{"formula": "cubic yttrium(III) oxide", "sg": "Ia3̄", "case": "germanium at the yttrium position neighboring germanium at the yttrium position, charge +1, spin 1/2, on the Y site with 6 O at a mean 2.28 Å and the Y site with 6 O at a mean 2.28 Å, about C1 symmetry, nucleus: O with 3 Y at 2.17 to 2.23 Å, 2.59 Å from the atom with the most spin", "xc": "PBEsol on HSE06 geometries", "remark": "this charge is never the stable one", "isotropic part of the ¹⁷O hyperfine tensor [MHz]": -34.2, "¹⁷O dipolar hyperfine coupling T (A∥ = a_iso + 2T) [MHz]": -9.20, "¹⁷O nuclear quadrupole coupling e²Qq/h [MHz]": -1.99, "spin-up minus spin-down electron count in the atom's Voronoi cell [electrons]": 0.075}
{"formula": "monoclinic HfO2", "sg": "P21/c", "case": "Nb on Hf's site, charge 0, spin 1/2, about C1 symmetry, nucleus: O with 1 Nb at 2.04 Å and 2 Hf at 2.04 to 2.14 Å, 2.04 Å from the atom with the most spin", "xc": "DD-PBE0 on HSE06 geometries", "isotropic part of the ¹⁷O hyperfine tensor [MHz]": 2.39, "¹⁷O dipolar hyperfine coupling T (A∥ = a_iso + 2T) [MHz]": -3.97, "¹⁷O nuclear quadrupole coupling e²Qq/h [MHz]": -1.46, "spin-up minus spin-down electron count in the atom's Voronoi cell [electrons]": 0.033}
{"formula": "wurtzite ZnO", "sg": "P63mc", "case": "Te on O's site, charge +1, spin 1/2, about C1 symmetry, nucleus: O with 4 Zn at 1.95 to 1.99 Å, 3.42 Å from the atom with the most spin", "xc": "DD-PBE0 on HSE06 geometries", "isotropic part of the ¹⁷O hyperfine tensor [MHz]": -11.6, "¹⁷O dipolar hyperfine coupling T (A∥ = a_iso + 2T) [MHz]": -5.82, "¹⁷O nuclear quadrupole coupling e²Qq/h [MHz]": -1.07, "spin-up minus spin-down electron count in the atom's Voronoi cell [electrons]": 0.036}
{"formula": "HfSiO4", "sg": "I41/amd", "case": "P on Si's site next to a vacancy of O, charge 0, spin 1/2, about Cs symmetry, nucleus: O with 1 Si at 1.63 Å and 2 Hf at 2.13 to 2.26 Å, 5.68 Å from the atom with the most spin", "xc": "hybrid DFT (HSE06)", "remark": "this charge is never the stable one", "isotropic part of the ¹⁷O hyperfine tensor [MHz]": -19.6, "¹⁷O dipolar hyperfine coupling T (A∥ = a_iso + 2T) [MHz]": -0.91, "¹⁷O nuclear quadrupole coupling e²Qq/h [MHz]": -3.03, "asymmetry parameter of the electric-field-gradient (EFG) tensor": 0.84, "spin-up minus spin-down electron count in the atom's Voronoi cell [electrons]": 0.010, "s contribution to the site's PAW-sphere spin magnetisation [electrons]": 0.002}
{"formula": "α-aluminium oxide", "case": "missing oxygen atom neighboring gallium at the aluminum position, charge +1, spin 1/2, about C1 symmetry, nucleus: O with 3 Al at 1.86 to 1.97 Å and 1 Ga at 1.90 Å, 1.9 Å from the atom with the most spin", "xc": "PBEsol on HSE06 geometries", "remark": "this charge is never the stable one", "isotropic part of the ¹⁷O hyperfine tensor [MHz]": -18.4, "¹⁷O dipolar hyperfine coupling T (A∥ = a_iso + 2T) [MHz]": -6.23, "spin-up minus spin-down electron count in the atom's Voronoi cell [electrons]": 0.039}
{"formula": "HfZrO4", "sg": "Pc", "case": "Al on Hf's site next to C on O's site, polar orthorhombic phase, Hf and Zr in alternate (001) planes, charge 0, spin 1/2, on the O site with 2 Hf and 1 Zr at a mean 2.11 Å, about C1 symmetry, nucleus: O with 2 Zr at 2.03 to 2.15 Å and 1 Hf at 2.07 Å, 2.74 Å from the atom with the most spin", "xc": "hybrid DFT (HSE06)", "isotropic part of the ¹⁷O hyperfine tensor [MHz]": -10.7, "¹⁷O dipolar hyperfine coupling T (A∥ = a_iso + 2T) [MHz]": -4.45, "¹⁷O nuclear quadrupole coupling e²Qq/h [MHz]": 1.46, "asymmetry parameter of the electric-field-gradient (EFG) tensor": 0.37, "spin-up minus spin-down electron count in the atom's Voronoi cell [electrons]": 0.029, "s contribution to the site's PAW-sphere spin magnetisation [electrons]": 0.001}
{"formula": "hexagonal lanthanum(III) oxide", "case": "missing oxygen atom neighboring yttrium at the lanthanum position, charge -1, spin 1/2, on the O site with 6 La at a mean 2.73 Å, about C1 symmetry, nucleus: O with 1 Y at 2.29 Å and 3 La at 2.31 to 2.35 Å, 4.56 Å from the atom with the most spin", "xc": "PBEsol on HSE06 geometries", "remark": "this charge is never the stable one; the defect's images may have set the spin's place", "isotropic part of the ¹⁷O hyperfine tensor [MHz]": -0.40, "¹⁷O dipolar hyperfine coupling T (A∥ = a_iso + 2T) [MHz]": -2.72, "¹⁷O nuclear quadrupole coupling e²Qq/h [MHz]": 0.79, "spin-up minus spin-down electron count in the atom's Voronoi cell [electrons]": 0.052}
{"formula": "beta-gallia", "case": "indium at the gallium position neighboring iron at the gallium position, charge 0, spin 5/2, on the Ga site with 6 O at a mean 2.00 Å and the Ga site with 6 O at a mean 2.00 Å, about C1 symmetry, nucleus: O with 1 Ga at 1.82 Å, 1 Fe at 1.94 Å and 1 In at 2.10 Å, 1.94 Å from the atom with the most spin", "xc": "r2SCAN on HSE06 geometries", "remark": "in a test radical the isotropic part was over 25% off the all-electron value", "isotropic part of the ¹⁷O hyperfine tensor [MHz]": -16.5, "¹⁷O dipolar hyperfine coupling T (A∥ = a_iso + 2T) [MHz]": -2.29}
{"formula": "monoclinic ZrO2", "sg": "P21/c", "case": "Ti on Zr's site next to a vacancy of O, charge -1, spin 1/2, on the O site with 3 Zr at a mean 2.09 Å, about C1 symmetry, nucleus: O with 3 Zr at 2.12 to 2.26 Å and 1 Ti at 2.18 Å, 2.18 Å from the atom with the most spin", "xc": "PBEsol on HSE06 geometries", "isotropic part of the ¹⁷O hyperfine tensor [MHz]": 2.61, "¹⁷O dipolar hyperfine coupling T (A∥ = a_iso + 2T) [MHz]": 1.50, "spin-up minus spin-down electron count in the atom's Voronoi cell [electrons]": 0.019}
{"formula": "tetragonal strontium titanium oxide", "case": "platinum at the titanium position, charge +1, spin 1/2, about C1 symmetry, nucleus: O with 1 Pt at 1.93 Å, 1 Ti at 2.07 Å and 3 Sr at 2.64 to 2.78 Å, 1.93 Å from the atom with the most spin", "xc": "hybrid DFT (HSE06)", "remark": "some of the distortion may be the host's own", "isotropic part of the ¹⁷O hyperfine tensor [MHz]": -10.4, "¹⁷O dipolar hyperfine coupling T (A∥ = a_iso + 2T) [MHz]": -22.7, "¹⁷O nuclear quadrupole coupling e²Qq/h [MHz]": -7.09, "asymmetry parameter of the electric-field-gradient (EFG) tensor": 0.62, "spin-up minus spin-down electron count in the atom's Voronoi cell [electrons]": 0.138, "s contribution to the site's PAW-sphere spin magnetisation [electrons]": 0.002}
{"formula": "α-quartz silicon dioxide", "sg": "P3₂21", "case": "copper interstitial neighboring germanium at the silicon position, charge +2, spin 1/2, about C1 symmetry, nucleus: O with 2 Si at 1.63 to 1.66 Å, 2.46 Å from the atom with the most spin", "xc": "PBEsol on HSE06 geometries", "isotropic part of the ¹⁷O hyperfine tensor [MHz]": -12.8, "¹⁷O dipolar hyperfine coupling T (A∥ = a_iso + 2T) [MHz]": -4.42, "¹⁷O nuclear quadrupole coupling e²Qq/h [MHz]": -4.50, "spin-up minus spin-down electron count in the atom's Voronoi cell [electrons]": 0.024}
{"formula": "magnesia (MgO)", "case": "nitrogen at the oxygen position neighboring nitrogen at the oxygen position, charge -1, spin 1/2, about D2h symmetry, nucleus: O with 6 Mg at 2.08 to 2.14 Å, 3.02 Å from the atom with the most spin, mean of 8 alike", "xc": "r2SCAN on HSE06 geometries", "remark": "in a test radical the isotropic part was over 25% off the all-electron value", "isotropic part of the ¹⁷O hyperfine tensor [MHz]": -0.71, "¹⁷O dipolar hyperfine coupling T (A∥ = a_iso + 2T) [MHz]": -0.94}
{"formula": "rutile titania", "sg": "P4₂/mnm", "case": "iridium at the titanium position, charge +2, spin 3/2, about D2h symmetry, nucleus: O with 3 Ti at 1.93 to 2.00 Å, 3.5 Å from the atom with the most spin, mean of 4 alike", "xc": "r2SCAN on HSE06 geometries", "remark": "in a test radical the isotropic part was over 25% off the all-electron value", "isotropic part of the ¹⁷O hyperfine tensor [MHz]": -0.44, "¹⁷O dipolar hyperfine coupling T (A∥ = a_iso + 2T) [MHz]": -0.65}
{"formula": "rutile germanium oxide", "sg": "P4₂/mnm", "case": "palladium at the germanium position, charge -1, spin 1/2, about C2h symmetry, nucleus: O with 2 Ge at 1.84 to 1.87 Å and 1 Pd at 1.97 Å, 1.97 Å from the atom with the most spin, mean of 2 alike", "xc": "r2SCAN on HSE06 geometries", "remark": "in a test radical the isotropic part was over 25% off the all-electron value", "isotropic part of the ¹⁷O hyperfine tensor [MHz]": -17.7, "¹⁷O dipolar hyperfine coupling T (A∥ = a_iso + 2T) [MHz]": -2.07}
{"formula": "bixbyite In2O3", "sg": "Ia-3", "case": "Pd on In's site, charge 0, spin 1/2, on the In site with 6 O at a mean 2.18 Å, about Ci symmetry, nucleus: O with 1 Pd at 2.06 Å and 3 In at 2.17 to 2.24 Å, 2.06 Å from the atom with the most spin, mean of 2 alike", "xc": "hybrid DFT (HSE06)", "isotropic part of the ¹⁷O hyperfine tensor [MHz]": -14.0, "¹⁷O dipolar hyperfine coupling T (A∥ = a_iso + 2T) [MHz]": -3.36, "¹⁷O nuclear quadrupole coupling e²Qq/h [MHz]": -4.37, "asymmetry parameter of the electric-field-gradient (EFG) tensor": 0.43, "spin-up minus spin-down electron count in the atom's Voronoi cell [electrons]": 0.016, "s contribution to the site's PAW-sphere spin magnetisation [electrons]": 0.002}
{"formula": "rutile stannic oxide", "sg": "P4₂/mnm", "case": "nitrogen at the oxygen position neighboring indium at the tin position, charge +3, spin 1/2, about C1 symmetry, nucleus: O with 1 N at 1.36 Å and 2 Sn at 2.24 Å, 1.36 Å from the atom with the most spin", "xc": "DD-PBE0 on HSE06 geometries", "isotropic part of the ¹⁷O hyperfine tensor [MHz]": -8.12, "¹⁷O dipolar hyperfine coupling T (A∥ = a_iso + 2T) [MHz]": -16.3, "¹⁷O nuclear quadrupole coupling e²Qq/h [MHz]": -12.4, "spin-up minus spin-down electron count in the atom's Voronoi cell [electrons]": 0.088}
{"formula": "zircon (ZrSiO₄)", "case": "missing oxygen atom neighboring nitrogen at the oxygen position, charge +2, spin 1/2, about Cs symmetry, nucleus: O with 1 Si at 1.63 Å and 2 Zr at 2.15 to 2.29 Å, 2.89 Å from the atom with the most spin, mean of 2 alike", "xc": "DD-PBE0 on HSE06 geometries", "isotropic part of the ¹⁷O hyperfine tensor [MHz]": -1.72, "¹⁷O dipolar hyperfine coupling T (A∥ = a_iso + 2T) [MHz]": -2.09, "¹⁷O nuclear quadrupole coupling e²Qq/h [MHz]": -3.06, "spin-up minus spin-down electron count in the atom's Voronoi cell [electrons]": 0.010}